Computed values

Formula & Space group & Case & Functional & Remark & Substitution energy [eV] \\
\hline
MAX-phase Mo$_{2}$GaC & - & Mg$_\text{Ga}$ center, site fraction 1/8 & DFT-HSE06 & - & 0.39 \\
In$_{5}$Ga$_{2}$As$_{7}$ & No. 1 & Te$_\text{As}$ center (site 7 of 7), site fraction 1/14 & SevenNet-0 (machine-learned potential) & - & 0.07 \\
2H-WS2 & P63/mmc & Au substituting for W, 1 in 8 & vdW-DF-C09 & doubtful & 6.62 \\
Pd3Ag13 & Amm2 & Zn substituting for Ag (site 4 of 7), 1 in 26 & DFT-HSE06 & doubtful: it includes the strain energy of another functional's geometry & -0.14 \\
CdHgZnS$_{3}$ & No. 4 & In$_\text{Hg}$ center, site fraction 1/6 & r2SCAN+SOC & doubtful: it includes the strain energy of another functional's geometry & -0.06 \\
Au2Ag3 & I4/mmm & Pt substituting for Ag (next to 4 Ag and 8 Au), 1 in 15 & DFT-r2SCAN & - & 0.19 \\
Pd6ZnBi & P4/mmm & Mg substituting for Bi, 1 in 4 & MACE-MPA-0 (machine-learned potential) & - & -0.75 \\
Ir$_{5}$Sn$_{7}$ & No. 107 & In$_\text{Sn}$ center (site 1 of 3), site fraction 1/21 & DFT (LDA) & doubtful: it includes the strain energy of another functional's geometry & 0.46 \\
La$_{5}$Sn$_{3}$O & No. 69 & F$_\text{O}$ center, site fraction 1/4 & DFT-HSE06 & doubtful: it includes the strain energy of another functional's geometry & 0.52 \\
H6AsNO4 & I-42d & W substituting for As, 1 in 4 & r2SCAN+D3(BJ) & doubtful: it includes the strain energy of another functional's geometry & -1.36 \\
MgSc6SnN8 & P-42m & Si substituting for N (next to 1 Mg and 3 Sc), 1 in 16 & DFT-PBEsol & - & 5.52 \\
IrPd$_{3}$Al$_{4}$ & No. 146 & Ag$_\text{Ir}$ center, site fraction 1/4 & MS-PBEl & doubtful: it includes the strain energy of another functional's geometry & 0.94 \\